DFT results

Compound, Symmetry, Functional, net magnetic moment μ [μ_B/atom]
In12Tl2Mg5Si5Sb2As2P20, "C2, monoclinic", r2SCAN, 0.00
TlBiMoO5, C2/m, r2SCAN, 0.00